First-principles data

HSE06+D3(BJ) predicts that a two-dimensional structure of trigonal AsP (P3m1) (2-layer stack) (remark: doubtful) has an ionization energy of 6.2 eV.
AM05 gives monoclinic Zr2MnIn2S6(010) (C2/m) (film thickness 10.9 Å) (remark: not the ground state) an ionization energy of 5.0 eV.
DFT-LDA predicts that rhombohedral ordered Ga0.75Al0.25N(11-20) (R3m) (film thickness 7.9 Å) has an ionization energy of 5.9 eV.
N12-SX gives orthorhombic CuBSe2(010) (Pna21) (film thickness 7.3 Å) an ionization energy of 5.6 eV.
hybrid DFT (HSE06) gives monoclinic Mg2Si3O8(110) (C2/m) (film thickness 14.2 Å) an ionization energy of 8.5 eV.
DFT (r2SCAN) gives the (001) surface of KTcO3 (P21/m) (6.5 Å film) an ionization energy of 3.7 eV.
DFT (r2SCAN) predicts that triclinic RbCl3(100) (P-1) (film thickness 22.0 Å) has an ionization energy of 7.1 eV.
hybrid DFT (HSE06) predicts that monoclinic Ag4SiSe4(010) (Cm) (film thickness 13.2 Å) has an ionization energy of 6.0 eV.
optB88-vdW predicts that orthorhombic Al4CO4(110) (Cmc21) (film thickness 9.6 Å) has an ionization energy of 4.3 eV.
hybrid DFT (HSE06) gives orthorhombic SnCd2O4(010) (film thickness 9.9 Å) an ionization energy of 6.7 eV.
DFT-LDA predicts that tetragonal MgSO4(100) (I-4) (film thickness 10.4 Å) has an ionization energy of 8.1 eV.
TM predicts that monoclinic BiScO3(001) (P21/c) (film thickness 11.3 Å) has an ionization energy of 5.4 eV.
BLYP predicts that rhombohedral HfPbO3(10-11) (R-3) (film thickness 13.9 Å) has an ionization energy of 5.0 eV.
HISS+SOC gives the (100) surface of AgCuAl2Se4 (I-42m) (5.6 Å film) an ionization energy of 6.5 eV.
DFT (r2SCAN) predicts that cubic BiFr3(110) (Fm-3m) (film thickness 13.3 Å) has an ionization energy of 2.1 eV.
HSE12 predicts that a (10-10) film of Na3Ba3AsSb2 (about 7 Å thick (on the ordered crystal's own axes), with Ca for the outermost Ba) has an ionization energy of 3.9 eV.